Computed values

formula & space group & functional & result & experiment \\
\hline
YRhC2 & Amm2 & r2SCAN meta-GGA & formation enthalpy -0.43 eV per atom & - \\
S3O8 & P1 & HSE06 hybrid DFT & theoretical minimum direct band gap 6.23 eV & - \\
HfCuSiAs & P4/nmm & r2SCAN meta-GGA & crystallographic density D$_x$ 9.03 g/cm3; energy above the lowest-energy combination of other phases 12 meV/atom; cohesive energy of the solid 5.04 eV per atom; D(E$_F$) 0.15 per eV per atom & - \\
ZrBeB & P6$_3$/mmc & r2SCAN meta-GGA & r2SCAN logarithmically averaged phonon energy ħω_log 36.2 meV; intrinsic London penetration depth calculated with r²SCAN 42 nm; ξ$_{clean}$ (r²SCAN) 480 nm; superconducting gap variation over the Fermi surface (r2SCAN) 43 %; λ⟨ω²⟩ (r2SCAN) 944 meV² & - \\
ThRe2Si2 & I4/mmm, No. 139 & r2SCAN meta-GGA & magnetic moment 0.00 μB/atom & - \\
LaAl$_3$Br$_{12}$ & P3$_1$21 & r2SCAN+rVV10 & formation enthalpy -1.50 eV per atom & - \\
Zr$_2$SiPS$_2$ & P-4m2 & r2SCAN+rVV10 & formation enthalpy -1.43 eV per atom & - \\
TlPbI$_3$ & Cmcm & r2SCAN, of the electrons alone & birefringence Δn 0.135; refractive index 2.480 & - \\
CaZnPH & P3m1 & a calculation of effective masses (r2SCAN on HSE06's structure, without spin-orbit coupling) & minimum eigenvalue of the hole effective-mass tensor 0.44 m_e; largest principal effective mass of holes 0.47 m_e; separation ΔE between the top valence band and the next lower band at the hole band edge 0.41 eV; minimum interband spacing to the next-higher band over near-edge electron states 1.17 eV; smallest energy separation to the next band among states near the valence band maximum 0.33 eV & - \\
NiTi$_2$S$_4$ & C2/m & r2SCAN meta-GGA & volume per atom 16.3 A^3/atom & - \\
CaCuBi & P6$_3$mc & r2SCAN meta-GGA & crystallographic density D$_x$ 6.99 g/cm3; energy above the lowest-energy combination of other phases 51 meV/atom; cohesive energy of the solid 3.33 eV per atom; D(E$_F$) 0.02 per eV per atom & - \\
BaAlSi & P-6m2 & rev-vdW-DF2 & formation enthalpy -0.45 eV per atom & - \\
CsCdBr3 & P63/mmc & r2SCAN+rVV10 & crystallographic density D$_x$ 4.79 g/cm3; energy above the lowest-energy combination of other phases -19 meV/atom; cohesive energy of the solid 2.81 eV per atom & density 4.77 g/cm³ (hexagonal) \\
KNaAu$_2$Te$_2$ & Ibam & r2SCAN, of the electrons alone, at long wavelengths & birefringence Δn 0.962 & - \\
Ca3Rh2O6 & C2/m & r2SCAN meta-GGA & volume per atom 13.2 A^3/atom & - \\
SrCl$_2$ & P4/nmm & HSE06 hybrid DFT & magnetic moment 0.00 μB/atom & - \\